At the r2SCAN meta-GGA level, orthorhombic La5PtZn2 [Pbam] shows an interband contribution to ε2 at 3 eV of 7.4 and an interband contribution to ε2 at 5 eV of 6.4. According to r2SCAN meta-GGA, TiPt3 [P63/mmc] has an interband contribution to ε2 at 0.5 eV of 30, an interband contribution to ε2 at 0.75 eV of 39, an interband contribution to ε2 at 1 eV of 40, an interband contribution to ε2 at 1.25 eV of 36, an interband contribution to ε2 at 1.5 eV of 43 and an interband contribution to ε2 at 2 eV of 42. According to r2SCAN meta-GGA, monoclinic Au8Ga2Sc [C2/m] has an interband contribution to ε2 at 3 eV of 11 and an interband contribution to ε2 at 5 eV of 5.9. According to r2SCAN meta-GGA, monoclinic IrLaMg3 [P21/m] has an interband contribution to ε2 at 0.5 eV of 73, an interband contribution to ε2 at 0.75 eV of 52, an interband contribution to ε2 at 1 eV of 47, an interband contribution to ε2 at 1.25 eV of 36, an interband contribution to ε2 at 1.5 eV of 25 and an interband contribution to ε2 at 2 eV of 18. According to r2SCAN+rVV10, tetragonal BiCa2 [P4/nmm] has an interband contribution to ε2 at 0.5 eV of 0.27, an interband contribution to ε2 at 0.75 eV of 1.1, an interband contribution to ε2 at 1 eV of 3.8, an interband contribution to ε2 at 1.25 eV of 7.0, an interband contribution to ε2 at 1.5 eV of 5.7 and an interband contribution to ε2 at 2 eV of 6.3. According to r2SCAN meta-GGA, tetragonal BCuTa4 [P4/mcc] has an interband contribution to ε2 at 3 eV of 16 and an interband contribution to ε2 at 5 eV of 11. According to r2SCAN+rVV10, monoclinic NbSe4Ti [P2/m] has an interband contribution to ε2 at 0.5 eV of 20, an interband contribution to ε2 at 0.75 eV of 13, an interband contribution to ε2 at 1 eV of 14, an interband contribution to ε2 at 1.25 eV of 14, an interband contribution to ε2 at 1.5 eV of 14 and an interband contribution to ε2 at 2 eV of 6.9. According to r2SCAN meta-GGA, tetragonal CoPZr4 [P4/mcc] has an interband contribution to ε2 at 3 eV of 16 and an interband contribution to ε2 at 5 eV of 9.5. According to r2SCAN meta-GGA, MgNiRuSi [F-43m] has an interband contribution to ε2 at 3 eV of 12 and an interband contribution to ε2 at 5 eV of 6.8. At the r2SCAN meta-GGA level, orthorhombic InYb2 [Pnma] shows an interband contribution to ε2 at 0.5 eV of 60, an interband contribution to ε2 at 0.75 eV of 33, an interband contribution to ε2 at 1 eV of 30, an interband contribution to ε2 at 1.25 eV of 29, an interband contribution to ε2 at 1.5 eV of 23 and an interband contribution to ε2 at 2 eV of 18. At the r2SCAN meta-GGA level, orthorhombic Al5Br2La4 [Cmmm] shows an interband contribution to ε2 at 3 eV of 8.3 and an interband contribution to ε2 at 5 eV of 7.6. According to r2SCAN meta-GGA, Pd4Au4Zn [I4/mmm] has an interband contribution to ε2 at 0.5 eV of 29, an interband contribution to ε2 at 0.75 eV of 24, an interband contribution to ε2 at 1 eV of 26, an interband contribution to ε2 at 1.25 eV of 22, an interband contribution to ε2 at 1.5 eV of 20 and an interband contribution to ε2 at 2 eV of 15. According to r2SCAN meta-GGA, tetragonal GeLa2Pd4Sb3 [P-4m2] has an interband contribution to ε2 at 0.5 eV of 53, an interband contribution to ε2 at 0.75 eV of 36, an interband contribution to ε2 at 1 eV of 27, an interband contribution to ε2 at 1.25 eV of 18, an interband contribution to ε2 at 1.5 eV of 15 and an interband contribution to ε2 at 2 eV of 16. According to r2SCAN meta-GGA, monoclinic Ba2Ca3Pt2 [C2/m] has an interband contribution to ε2 at 3 eV of 6.1 and an interband contribution to ε2 at 5 eV of 3.6. According to r2SCAN meta-GGA, tetragonal Hf2ScZr5 [I4/mmm] has an interband contribution to ε2 at 0.5 eV of 50, an interband contribution to ε2 at 0.75 eV of 40, an interband contribution to ε2 at 1 eV of 38, an interband contribution to ε2 at 1.25 eV of 29, an interband contribution to ε2 at 1.5 eV of 23 and an interband contribution to ε2 at 2 eV of 16. According to r2SCAN meta-GGA, monoclinic Nb8Ta3 [C2/m] has an interband contribution to ε2 at 3 eV of 19 and an interband contribution to ε2 at 5 eV of 25. According to r2SCAN meta-GGA, Rh3CuIn2 [P4/mmm] has an interband contribution to ε2 at 0.5 eV of 54, an interband contribution to ε2 at 0.75 eV of 39, an interband contribution to ε2 at 1 eV of 24, an interband contribution to ε2 at 1.25 eV of 22, an interband contribution to ε2 at 1.5 eV of 23 and an interband contribution to ε2 at 2 eV of 20. According to r2SCAN meta-GGA, V8Mo3 [C2/m] has an interband contribution to ε2 at 0.5 eV of 121, an interband contribution to ε2 at 0.75 eV of 55, an interband contribution to ε2 at 1 eV of 31, an interband contribution to ε2 at 1.25 eV of 27, an interband contribution to ε2 at 1.5 eV of 29 and an interband contribution to ε2 at 2 eV of 27. At the r2SCAN meta-GGA level, orthorhombic Cu3Ir2Zn3 [Pmmm] shows an interband contribution to ε2 at 0.5 eV of 34, an interband contribution to ε2 at 0.75 eV of 28, an interband contribution to ε2 at 1 eV of 20, an interband contribution to ε2 at 1.25 eV of 17, an interband contribution to ε2 at 1.5 eV of 19 and an interband contribution to ε2 at 2 eV of 16. According to r2SCAN meta-GGA, tetragonal CuTc2Zr3 [P4/mmm] has an interband contribution to ε2 at 0.5 eV of 36, an interband contribution to ε2 at 0.75 eV of 20, an interband contribution to ε2 at 1 eV of 20, an interband contribution to ε2 at 1.25 eV of 24, an interband contribution to ε2 at 1.5 eV of 21 and an interband contribution to ε2 at 2 eV of 20. At the r2SCAN meta-GGA level, monoclinic CGaLa [C2/m] shows an interband contribution to ε2 at 0.5 eV of 29, an interband contribution to ε2 at 0.75 eV of 25, an interband contribution to ε2 at 1 eV of 22, an interband contribution to ε2 at 1.25 eV of 21, an interband contribution to ε2 at 1.5 eV of 21 and an interband contribution to ε2 at 2 eV of 18. According to r2SCAN meta-GGA, hexagonal SmSnZn [P63/mmc] has an interband contribution to ε2 at 0.5 eV of 3.3, an interband contribution to ε2 at 0.75 eV of 11, an interband contribution to ε2 at 1 eV of 23, an interband contribution to ε2 at 1.25 eV of 27, an interband contribution to ε2 at 1.5 eV of 29 and an interband contribution to ε2 at 2 eV of 22. At the r2SCAN meta-GGA level, tetragonal Ga2SnZn2 [I4/mmm] shows an interband contribution to ε2 at 0.5 eV of 98, an interband contribution to ε2 at 0.75 eV of 81, an interband contribution to ε2 at 1 eV of 80, an interband contribution to ε2 at 1.25 eV of 67, an interband contribution to ε2 at 1.5 eV of 60 and an interband contribution to ε2 at 2 eV of 30. According to r2SCAN meta-GGA, hexagonal Al3C3Gd [P63/mmc] has an interband contribution to ε2 at 0.5 eV of 0.61, an interband contribution to ε2 at 0.75 eV of 0.48, an interband contribution to ε2 at 1 eV of 2.1, an interband contribution to ε2 at 1.25 eV of 3.7, an interband contribution to ε2 at 1.5 eV of 4.8 and an interband contribution to ε2 at 2 eV of 5.8. According to r2SCAN meta-GGA, monoclinic In5Rh2 [C2/m] has an interband contribution to ε2 at 0.5 eV of 59, an interband contribution to ε2 at 0.75 eV of 42, an interband contribution to ε2 at 1 eV of 36, an interband contribution to ε2 at 1.25 eV of 32, an interband contribution to ε2 at 1.5 eV of 30 and an interband contribution to ε2 at 2 eV of 20. According to r2SCAN meta-GGA, orthorhombic Ca2CuN2Rh [Pmmm] has an interband contribution to ε2 at 3 eV of 7.5 and an interband contribution to ε2 at 5 eV of 3.6. At the r2SCAN meta-GGA level, orthorhombic AlPdRh2Zn2Zr3 [Amm2] shows an interband contribution to ε2 at 3 eV of 14 and an interband contribution to ε2 at 5 eV of 9.5. At the r2SCAN meta-GGA level, trigonal CNbV [P3m1] shows an interband contribution to ε2 at 3 eV of 21 and an interband contribution to ε2 at 5 eV of 10. According to r2SCAN+rVV10, monoclinic AsLa4SSb2 [P2/m] has an interband contribution to ε2 at 0.5 eV of 0.99, an interband contribution to ε2 at 0.75 eV of 0.50, an interband contribution to ε2 at 1 eV of 0.64, an interband contribution to ε2 at 1.25 eV of 2.4, an interband contribution to ε2 at 1.5 eV of 5.6 and an interband contribution to ε2 at 2 eV of 7.6. According to r2SCAN meta-GGA, tetragonal Pd2RhZr [P4/mmm] has an interband contribution to ε2 at 0.5 eV of 17, an interband contribution to ε2 at 0.75 eV of 20, an interband contribution to ε2 at 1 eV of 17, an interband contribution to ε2 at 1.25 eV of 12, an interband contribution to ε2 at 1.5 eV of 14 and an interband contribution to ε2 at 2 eV of 33. At the r2SCAN meta-GGA level, Hf2Cu5Zn5 [Pmmm] shows an interband contribution to ε2 at 0.5 eV of 96, an interband contribution to ε2 at 0.75 eV of 71, an interband contribution to ε2 at 1 eV of 43, an interband contribution to ε2 at 1.25 eV of 34, an interband contribution to ε2 at 1.5 eV of 22 and an interband contribution to ε2 at 2 eV of 16. At the r2SCAN meta-GGA level, LaY2MgO [P4/mmm] shows an interband contribution to ε2 at 3 eV of 7.2 and an interband contribution to ε2 at 5 eV of 3.4.